We ran PET-OMAD-S (machine-learned potential) on Mg2GaVP4 [No. 82] and found that its K0 is 68 GPa.